Simulation summary

Ba5Gd8Zn4O21 (space group I4/m, No. 87) by DFT-r2SCAN → Zn-site V_zz 3.44 ×10²¹ V/m², electric field gradient asymmetry η at the zinc nucleus 0.32, absolute value of the nuclear quadrupole coupling constant of zinc 10.1 MHz, highest Zn NQR frequency 2.98 MHz
Na2Al2As3 (space group P21/c, No. 14) by DFT-r2SCAN → Bader volume averaged over Na sites 10.5 Å³, Bader volume averaged over Al sites 7.7 Å³, Bader volume averaged over As sites 40.9 Å³
Ca3CuIrO6 (space group C2/c) by DFT-r2SCAN → ∂E_g/∂p -2.0 meV/GPa, theoretical slope of E_g versus the natural logarithm of volume 0.23 eV, theoretical direct-gap volume deformation potential a_V 0.21 eV, volume scaling exponent of the magnetic moment 0.29, bulk modulus (K) 118 GPa
GaP by r2SCAN shifted to the HSE06 gap → α at 589 nm (direct transitions only) 0.00 per μm, limiting efficiency of a 0.5-micrometre-thick solar cell based on the direct absorption spectrum 4.8 %
Mn2Co2RhPtAl2 (space group P-4m2) by DFT-r2SCAN → E_form -0.65 eV/atom
Zn5Ga (space group Cmmm, No. 65) by DFT-r2SCAN → ε_1 at 633 nm -32, imaginary permittivity ε″ at 633 nm 7.5
C12H14CuN4O4 (space group P21, No. 4) by r2SCAN+rVV10 → theoretical band-gap energy 1.84 eV
Sr3Hg2 (space group P4/mbm) by DFT-r2SCAN → maximum ρλ over the transport axes 28.7 ×10⁻¹⁶ Ω m²
C13H14ClN3O3 (space group P-1, No. 2) by r2SCAN+rVV10 → distance between the nearest carbon and chlorine atoms 1.75 angstrom
Pd4AuTe8 (space group R-3m, No. 166) by r2SCAN+rVV10 → total DOS at the Fermi energy calculated with SOC 0.49 per eV per atom
C18H16Cl2N4O2S2 (space group P-1, No. 2) by r2SCAN+rVV10 → elastic constant C44 14.3 GPa, elastic constant C55 6.4 GPa, elastic constant C66 9.3 GPa, elastic constant C14 -3.8 GPa, elastic constant C15 -1.0 GPa, elastic constant C16 -0.1 GPa
dolomite-type SrMg(CO3)2 by DFT-r2SCAN → in-plane (ab) hole effective mass 4.7 mₑ, m*_h,∥c 46 mₑ
WSi2O6 (space group C2/c, No. 15) by r2SCAN+U shifted to the HSE06 gap → theoretical E_onset − E_g 0.14 eV, threshold energy for direct absorption of 10 per micrometer 4.87 eV, α at 589 nm (direct transitions only) 3.0 per μm, limiting efficiency of a 0.5-micrometre-thick solar cell based on the direct absorption spectrum 15.9 %
Y2ScMg8 (space group C2/m, No. 12) by DFT-r2SCAN → plasma frequency ω_p 3.02 eV, rms electron group velocity at E_F 3.92 ×10⁵ m/s, product of resistivity and mean free path 23.0 ×10⁻¹⁶ Ω m², minimum plasma frequency 2.71 eV, plasma frequency along the direction where it is highest 3.22 eV, resistivity scaling figure of merit ρλ for the best axis 20.7 ×10⁻¹⁶ Ω m²
Co8Zn (space group I4/mmm, No. 139) by DFT-r2SCAN → theoretical band-gap energy 0.00 eV
KPtAtO6 (space group P312, No. 149) by DFT-r2SCAN → ΔE(VB1–VB2) 0.00 eV
ZrPt9Sb2 (space group P4/mmm) by DFT-r2SCAN → imaginary part of the dielectric constant due to interband transitions at 0.5 eV 40, imaginary part of the dielectric constant due to interband transitions at 0.75 eV 25, imaginary part of the dielectric constant due to interband transitions at 1 eV 34, imaginary part of the dielectric constant due to interband transitions at 1.25 eV 39, imaginary part of the dielectric constant due to interband transitions at 1.5 eV 33, imaginary part of the dielectric constant due to interband transitions at 2 eV 31
Sc2ZrCu (space group P4/mmm, No. 123) by DFT-r2SCAN → density of states at the Fermi energy 0.94 per eV per atom
Gd4CoCl5 (space group C2/m) by r2SCAN+rVV10 → effective mass of electrons 2.50 mₑ
CoRh2Ga3 (space group P4/mmm, No. 123) by DFT-r2SCAN → volume scaling exponent of the magnetic moment 2.20, bulk modulus (K) 195 GPa
Cu2CdSiSe3S (space group Cm) by DFT-r2SCAN → atomic volume 21.5 Å³/atom
C4H10ClNO (space group P-1, No. 2) by r2SCAN+rVV10 → theoretical band-gap energy 5.79 eV
LaSc(AsO4)2 (space group P-3m1) by DFT-r2SCAN → distance between the nearest arsenic and oxygen atoms 1.67 angstrom, distance between the nearest scandium and oxygen atoms 2.07 angstrom, distance between the nearest lanthanum and oxygen atoms 2.57 angstrom
Mg5RuZn6 (space group Cmmm, No. 65) by DFT-r2SCAN → Bader volume averaged over Mg sites 6.1 Å³, Bader volume averaged over Ru sites 21.6 Å³, Bader volume averaged over Zn sites 23.6 Å³